{"formula": "amorphous InGaZnO4 with 6.9 OH per nm²", "case": "surface Zn atom (bonded to 3 O, and to Cl of the adsorbate; 0.8 Å below the adsorbate-free surface's top heavy atom) beside intact adsorbed Si2Cl6, coverage 0.86 per nm²", "xc": "r²SCAN+rVV10", "remark": "one small patch, and a learned potential made the glass; the surface is metastable, as it has a lower form; at best metastable, as a reacted form is lower; a bond of the surface opens", "d_min(Zn–O) [Å]": 1.84, "d_max(Zn–O) [Å]": 2.11, "length of the Zn-Cl bond to the adsorbed species [Å]": 2.56}
{"formula": "hydroxylated wurtzite ZnO(0001) surface with 5.6 OH per nm² in bridge sites", "case": "surface Zn atom (bonded to 5 O; 1.1 Å below the surface's top heavy atom; one of 6 alike)", "xc": "r²SCAN+rVV10", "remark": "the slab has an unscreened polarization field", "d_min(Zn–O) [Å]": 1.98, "d_max(Zn–O) [Å]": 2.21}